decomposition CH3OH* → CH3* + OH* at 1.9 (Cp) nm⁻² precoverage on Ru(0001), A = 1.59 nm² by harmonic transition-state theory on RPBE//rev-vdW-DF2 (remark: the reactant is unbound in this method, so this means little) -> log10 of the forward rate coefficient in s⁻¹ at 200 °C -3.2, log10 of the forward rate coefficient in s⁻¹ at 300 °C -0.3, log10 of the forward rate coefficient in s⁻¹ at 400 °C 1.8
reaction N2H4* → 2 NH2* on Rh(211) precovered with 1.7 (EtCp) per nm², A = 1.78 nm² by harmonic transition-state theory on optB88-vdW//rev-vdW-DF2 (remark: the same calculation in rev-vdW-DF2 missed its lab check on clean surfaces' barriers) -> log10 of the forward rate coefficient in s⁻¹ at 200 °C 11.6, log10 of the forward rate coefficient in s⁻¹ at 300 °C 11.9, log10 of the forward rate coefficient in s⁻¹ at 400 °C 12.2, log10 of the reverse reaction rate per site in s⁻¹ at unit coverages and 300 °C -8.8